Computed values

[r²SCAN] ZrTaIr6 (P4/mmm): states at Fermi level with spin-orbit coupling = 0.47 per eV per atom, cohesive energy with spin-orbit coupling = 7.21 eV/atom
[r²SCAN] Sc₃Ru₂IrAl₃ (P-62m): states at Fermi level with spin-orbit coupling = 0.67 per eV per atom, cohesive energy with spin-orbit coupling = 5.33 eV/atom
[r²SCAN] L10 PtZn: states at Fermi level with spin-orbit coupling = 0.30 per eV per atom, cohesive energy with spin-orbit coupling = 3.87 eV/atom
[r²SCAN+rVV10] BaSrAu2Sb2 (P-3m1): states at Fermi level with spin-orbit coupling = 0.02 per eV per atom
[r²SCAN] Nd3Co4Sn13 (Pm-3n): states at Fermi level with spin-orbit coupling = 0.36 per eV per atom
[r²SCAN] TlCuSn₂S₄ (Cmcm): states at Fermi level with spin-orbit coupling = 0.07 per eV per atom
[r²SCAN] Ca₂Au₆Al₃ (R-3c): states at Fermi level with spin-orbit coupling = 0.35 per eV per atom
[r²SCAN] BaMg₅Au₃ (Cmcm): states at Fermi level with spin-orbit coupling = 0.51 per eV per atom
[r²SCAN] Hf4PdC3 (R-3m): states at Fermi level with spin-orbit coupling = 0.37 per eV per atom
[r²SCAN+rVV10] Cs₆Au₂I₂Br (C2/m): states at Fermi level with spin-orbit coupling = 0.07 per eV per atom
[r²SCAN] Pd7ZnBi2As2 (C2/m): states at Fermi level with spin-orbit coupling = 0.42 per eV per atom
[r²SCAN] UPuN2 (R-3m): states at Fermi level with spin-orbit coupling = 1.19 per eV per atom